harmonic transition-state theory on r2SCAN+rVV10//rev-vdW-DF2 predicts that the reaction CHNH2* → CNH2* + H* on Si-terminated TaSi2(10-12) (remark: the same calculation in rev-vdW-DF2 missed its lab check on barriers; the surface itself rearranges) has a log10(kf/s⁻¹) at 200 °C of 4.3, a log10(kf/s⁻¹) at 300 °C of 5.9, a log10(kf/s⁻¹) at 400 °C of 7.0 and a log10 of the backward rate constant in site⁻¹ s⁻¹ at 300 °C and unit coverages of 4.6.
harmonic transition-state theory on r2SCAN+rVV10//rev-vdW-DF2 gives the fragmentation of surface-bound Ir(cyclo[C(CH2)CHCHCHCH])(chd) into Ir(chd) and cyclo[C(CH2)CHCHCHCH] adsorbates on iridium (211) (chd: 1,3-cyclohexadiene) (remark: the same calculation in rev-vdW-DF2 missed its lab check on barriers; a pose with a barely broken bond is lower; an earlier saddle may be higher) a log10(kf/s⁻¹) at 200 °C of 11.6, a log10(kf/s⁻¹) at 300 °C of 11.9 and a log10(kf/s⁻¹) at 400 °C of 12.2.
harmonic transition-state theory on optB88-vdW//rev-vdW-DF2 predicts that the reaction BI3* → BI2* + I* on Mo(110) precovered with 23.2 B per nm² (1.12 nm² cell) (remark: the same calculation in rev-vdW-DF2 missed its lab check on clean surfaces' barriers; an adsorbed state may be short-lived) has a log10(kf/s⁻¹) at 200 °C of 11.8, a log10(kf/s⁻¹) at 300 °C of 11.9 and a log10(kf/s⁻¹) at 400 °C of 11.9.
harmonic transition-state theory on rev-vdW-DF2 gives the reaction H2O* → OH* + H* on Si-terminated NiSi2(111) (remark: this method missed its lab check on barriers) a log10(kf/s⁻¹) at 200 °C of 8.6, a log10(kf/s⁻¹) at 300 °C of 9.2, a log10(kf/s⁻¹) at 400 °C of 9.7, a log10 of the backward rate constant in site⁻¹ s⁻¹ at 300 °C and unit coverages of -1.2 and a reactive sticking coefficient at 300 °C (log10) of -3.8.